La-doped polar orthorhombic ZrO2 (Pca2₁) with La on 6.25% of cation sites and charge-compensating vacancies on 1.56% of O sites, clamped to the polar phase's (001) plane at 0% biaxial strain, in its own lowest orientation, one quasi-random Zr30La2O63 cell | r2SCAN (remark: not checked against measurements) | ΔE relative to the polar Pca2_1 film: 0.0 meV per formula unit
Gd-doped polar orthorhombic HfO2 (Pca2₁) with Gd on 6.25% of cation sites and charge-compensating vacancies on 1.56% of O sites, clamped to the polar phase's (001) plane at 0% biaxial strain, in its own lowest orientation, one quasi-random Hf30Gd2O63 cell | LDA (remark: not checked against measurements) | ΔE relative to the polar Pca2_1 film: 0.0 meV per formula unit
monoclinic (P21/c) HfO2 with Sn on 6.25% of the cation sites, clamped to the polar phase's (001) plane at 0% biaxial strain, in its own lowest orientation, one quasi-random Hf30Sn2O64 cell | HSE06 on r²SCAN+rVV10 geometries (remark: not checked against measurements) | ΔE relative to the polar Pca2_1 film: -52.2 meV per formula unit
monoclinic (P21/c) Hf0.5Zr0.5O2 with Lu on 6.25% of the cation sites and compensating vacancies on 1.56% of the O sites, clamped to the polar phase's (001) plane at -2% biaxial strain, in its own lowest orientation, one quasi-random Hf15Zr15Lu2O63 cell | r²SCAN+rVV10 (remark: not checked against measurements) | ΔE relative to the polar Pca2_1 film: -22.2 meV per formula unit
vacancy-compensated Er-doped HfO2 in the antipolar Pbca structure, 6.25% Er on cation sites, 1.56% V_O on O sites, clamped to the polar phase's (001) plane at -2% biaxial strain, in its own lowest orientation, one quasi-random Hf30Er2O63 cell | PBEsol (remark: not checked against measurements) | ΔE relative to the polar Pca2_1 film: -38.1 meV per formula unit
polar orthorhombic (Pca21) ZrO2 with Al on 6.25% of the cation sites and Ta on 6.25% of the cation sites, clamped to the polar phase's (001) plane at -2% biaxial strain, in its own lowest orientation, one quasi-random Zr28Al2Ta2O64 cell | PBEsol (remark: not checked against measurements) | ΔE relative to the polar Pca2_1 film: -13.7 meV per formula unit
P42/nmc tetragonal Hf0.5Zr0.5O2, Sr on 3.12% of cation sites, compensating O vacancies on 1.56% of O sites, clamped to the polar phase's (111) plane at -1% biaxial strain, in its own lowest orientation, one quasi-random Zr16Hf15SrO63 cell | PBEsol (remark: the same calculation in r2SCAN+rVV10 missed its lab check; the tetragonal cell is distorted, and is tetragonal only on average) | ΔE relative to the polar Pca2_1 film: 26.3 meV per formula unit
vacancy-compensated Mg-doped Hf0.5Zr0.5O2 (monoclinic, P21/c) with 6.25% Mg on cation sites and 3.12% vacancies on O sites, clamped to the polar phase's (111) plane at -2% biaxial strain, in its own lowest orientation, one quasi-random Hf15Zr15Mg2O62 cell | r²SCAN+rVV10 (remark: not checked against measurements; the monoclinic phase is strongly distorted) | ΔE relative to the polar Pca2_1 film: -0.7 meV per formula unit
Ba-doped polar orthorhombic Hf0.5Zr0.5O2 (Pca2₁) with Ba on 6.25% of cation sites and charge-compensating vacancies on 3.12% of O sites, clamped to the polar phase's (111) plane at -2% biaxial strain, in its own lowest orientation, one quasi-random Hf15Zr15Ba2O62 cell | LDA (remark: not checked against measurements) | ΔE relative to the polar Pca2_1 film: 0.0 meV per formula unit
Zn-doped polar orthorhombic ZrO2 (Pca2₁) with Zn on 3.12% of cation sites and charge-compensating vacancies on 1.56% of O sites, clamped to the polar phase's (001) plane at 0% biaxial strain, in its own lowest orientation, one quasi-random Zr31ZnO63 cell | LDA (remark: not checked against measurements) | ΔE relative to the polar Pca2_1 film: 0.0 meV per formula unit
tetragonal (P42/nmc) HfO2 with In on 6.25% of the cation sites and compensating vacancies on 1.56% of the O sites, clamped to the polar phase's (111) plane at +2% biaxial strain, in its own lowest orientation, one quasi-random Hf30In2O63 cell | r2SCAN (remark: the same calculation in r2SCAN+rVV10 missed its lab check; the tetragonal cell is distorted, and is tetragonal only on average) | ΔE relative to the polar Pca2_1 film: 29.0 meV per formula unit
P42/nmc tetragonal Hf0.5Zr0.5O2, Be on 3.12% of cation sites, compensating O vacancies on 1.56% of O sites, clamped to the polar phase's (001) plane at +2% biaxial strain, in its own lowest orientation, one quasi-random Zr16Hf15BeO63 cell | PBEsol (remark: the same calculation in r2SCAN+rVV10 missed its lab check; the tetragonal cell is distorted, and is tetragonal only on average) | ΔE relative to the polar Pca2_1 film: -26.5 meV per formula unit
vacancy-compensated Be-doped HfO2 (monoclinic, P21/c) with 3.12% Be on cation sites and 1.56% vacancies on O sites, clamped to the polar phase's (111) plane at 0% biaxial strain, in its own lowest orientation, one quasi-random Hf31BeO63 cell | LDA (remark: not checked against measurements; the monoclinic phase is strongly distorted) | ΔE relative to the polar Pca2_1 film: 40.4 meV per formula unit
vacancy-compensated Gd-doped ZrO2 in the antipolar Pbca structure, 12.5% Gd on cation sites, 3.12% V_O on O sites, clamped to the polar phase's (111) plane at 0% biaxial strain, in its own lowest orientation, one quasi-random Zr28Gd4O62 cell | PBEsol (remark: not checked against measurements; a more distorted form of the stress-free polar phase is lower) | ΔE relative to the polar Pca2_1 film: -14.1 meV per formula unit
ferroelectric Pca21-phase HfO2 with uncompensated V_O (3.12% of O sites), clamped to the polar phase's (111) plane at +2% biaxial strain, in its own lowest orientation, Hf32O62 cell | HSE06 on r²SCAN+rVV10 geometries (remark: not checked against measurements) | ΔE relative to the polar Pca2_1 film: 0.0 meV per formula unit
(Al,Ta)-codoped HfO2 in the non-polar Pbcn phase, with Al on 6.25% and Ta on 6.25% of cation sites, clamped to the polar phase's (001) plane at 0% biaxial strain, in its own lowest orientation, one quasi-random Hf28Al2Ta2O64 cell | r2SCAN (remark: not checked against measurements) | ΔE relative to the polar Pca2_1 film: 18.4 meV per formula unit
Hf0.5Zr0.5O2 + 12.5 at.% Ce (cation basis), orthorhombic Pbca, antipolar, clamped to the polar phase's (001) plane at -2% biaxial strain, in its own lowest orientation, one quasi-random Hf14Zr14Ce4O64 cell | LDA (remark: not checked against measurements) | ΔE relative to the polar Pca2_1 film: -35.0 meV per formula unit
polar orthorhombic (Pca21) ZrO2 with Ce on 6.25% of the cation sites, clamped to the polar phase's (001) plane at +3% biaxial strain, in its own lowest orientation, one quasi-random Zr30Ce2O64 cell | LDA (remark: not checked against measurements) | ΔE relative to the polar Pca2_1 film: -17.6 meV per formula unit
tetragonal (P42/nmc) HfO2 with La on 6.25% of the cation sites and compensating vacancies on 1.56% of the O sites, clamped to the polar phase's (001) plane at -3% biaxial strain, in its own lowest orientation, one quasi-random Hf30La2O63 cell | r²SCAN+rVV10 (remark: this method missed its lab check; the tetragonal cell is distorted, and is tetragonal only on average) | ΔE relative to the polar Pca2_1 film: 33.1 meV per formula unit
O-deficient antipolar orthorhombic (Pbca) Hf0.5Zr0.5O2 with 3.12% of the O sites vacant, uncompensated, clamped to the polar phase's (111) plane at +2% biaxial strain, in its own lowest orientation, one quasi-random Hf16Zr16O62 cell | LDA (remark: not checked against measurements) | ΔE relative to the polar Pca2_1 film: -11.2 meV per formula unit
vacancy-compensated Zn-doped Hf0.5Zr0.5O2 in the antipolar Pbca structure, 3.12% Zn on cation sites, 1.56% V_O on O sites, clamped to the polar phase's (001) plane at -2% biaxial strain, in its own lowest orientation, one quasi-random Zr16Hf15ZnO63 cell | r²SCAN+rVV10 (remark: not checked against measurements) | ΔE relative to the polar Pca2_1 film: -43.2 meV per formula unit
polar orthorhombic (Pca21) Hf0.5Zr0.5O2 with Gd on 12.5% of the cation sites and compensating vacancies on 3.12% of the O sites, clamped to the polar phase's (111) plane at -2% biaxial strain, in its own lowest orientation, one quasi-random Hf14Zr14Gd4O62 cell | HSE06 on r²SCAN+rVV10 geometries (remark: not checked against measurements) | ΔE relative to the polar Pca2_1 film: -0.3 meV per formula unit
N-doped Pca2₁ Hf0.5Zr0.5O2 with N substituting on 3.12% of the anion sublattice and compensating O vacancies on 1.56% of O sites, clamped to the polar phase's (111) plane at +2% biaxial strain, in its own lowest orientation, one quasi-random Hf16Zr16O61N2 cell | HSE06 on r²SCAN+rVV10 geometries (remark: not checked against measurements) | ΔE relative to the polar Pca2_1 film: 0.0 meV per formula unit
antipolar orthorhombic (Pbca) Hf0.5Zr0.5O2 with La on 12.5% of the cation sites and compensating vacancies on 3.12% of the O sites, clamped to the polar phase's (001) plane at +2% biaxial strain, in its own lowest orientation, one quasi-random Hf14Zr14La4O62 cell | PBEsol (remark: not checked against measurements; the polar phase is strongly distorted) | ΔE relative to the polar Pca2_1 film: -7.7 meV per formula unit
P42/nmc tetragonal HfO2, Mg on 6.25% of cation sites, compensating O vacancies on 3.12% of O sites, clamped to the polar phase's (111) plane at -2% biaxial strain, in its own lowest orientation, one quasi-random Hf30Mg2O62 cell | PBEsol (remark: the same calculation in r2SCAN+rVV10 missed its lab check; the tetragonal cell is distorted, and is tetragonal only on average) | ΔE relative to the polar Pca2_1 film: -3.8 meV per formula unit
P42/nmc tetragonal Hf0.5Zr0.5O2, Sc on 12.5% of cation sites, compensating O vacancies on 3.12% of O sites, clamped to the polar phase's (111) plane at +2% biaxial strain, in its own lowest orientation, one quasi-random Hf14Zr14Sc4O62 cell | LDA (remark: the same calculation in r2SCAN+rVV10 missed its lab check; the polar phase is strongly distorted; the tetragonal cell is distorted, and is tetragonal only on average) | ΔE relative to the polar Pca2_1 film: -20.1 meV per formula unit
P42/nmc tetragonal HfO2, Sc on 6.25% of cation sites, compensating O vacancies on 1.56% of O sites, clamped to the polar phase's (111) plane at +3% biaxial strain, in its own lowest orientation, one quasi-random Hf30Sc2O63 cell | r2SCAN (remark: the same calculation in r2SCAN+rVV10 missed its lab check; the tetragonal cell is distorted, and is tetragonal only on average) | ΔE relative to the polar Pca2_1 film: 3.5 meV per formula unit
P42/nmc tetragonal HfO2, Sc on 12.5% of cation sites, compensating O vacancies on 3.12% of O sites, clamped to the polar phase's (111) plane at -2% biaxial strain, in its own lowest orientation, one quasi-random Hf28Sc4O62 cell | HSE06 on r²SCAN+rVV10 geometries (remark: the same calculation in r2SCAN+rVV10 missed its lab check; the tetragonal cell is distorted, and is tetragonal only on average) | ΔE relative to the polar Pca2_1 film: -11.8 meV per formula unit
polar orthorhombic (Pca21) HfO2 with Ce on 12.5% of the cation sites, clamped to the polar phase's (001) plane at -2% biaxial strain, in its own lowest orientation, one quasi-random Hf28Ce4O64 cell | LDA (remark: not checked against measurements) | ΔE relative to the polar Pca2_1 film: -24.9 meV per formula unit
antipolar orthorhombic (Pbca) ZrO2 with Y on 12.5% of the cation sites and compensating vacancies on 3.12% of the O sites, clamped to the polar phase's (111) plane at +2% biaxial strain, in its own lowest orientation, one quasi-random Zr28Y4O62 cell | r2SCAN (remark: not checked against measurements; the polar phase is strongly distorted; a more distorted form of the stress-free polar phase is lower) | ΔE relative to the polar Pca2_1 film: -21.8 meV per formula unit
P42/nmc tetragonal ZrO2, Lu on 6.25% of cation sites, compensating O vacancies on 1.56% of O sites, clamped to the polar phase's (111) plane at -2% biaxial strain, in its own lowest orientation, one quasi-random Zr30Lu2O63 cell | HSE06 on r²SCAN+rVV10 geometries (remark: the same calculation in r2SCAN+rVV10 missed its lab check) | ΔE relative to the polar Pca2_1 film: -9.2 meV per formula unit
P42/nmc tetragonal ZrO2, Ga on 6.25% of cation sites, compensating O vacancies on 1.56% of O sites, clamped to the polar phase's (001) plane at 0% biaxial strain, in its own lowest orientation, one quasi-random Zr30Ga2O63 cell | LDA (remark: the same calculation in r2SCAN+rVV10 missed its lab check) | ΔE relative to the polar Pca2_1 film: -9.9 meV per formula unit